Calculated properties

Task: estimate the DFT (r2SCAN) result for the recoil ejection of HfCl3 from the surface of amorphous HfO2 with 6.7 OH per nm², then modified (added HCl: 5.0 per nm²) (kick along the outward normal to the group HfCl3 as a whole with ligands that it shared with its neighbours, which has 4 Hf-O and 1 Cl-Hf bonds to the surface and whose Hf lies 1.85 Å below the highest atom, 1.19 nm² cell at 0 K) (remark: a learned potential made the glass).
Answer: mean Bader charge on the bonded O neighbors before the kick -1.30 e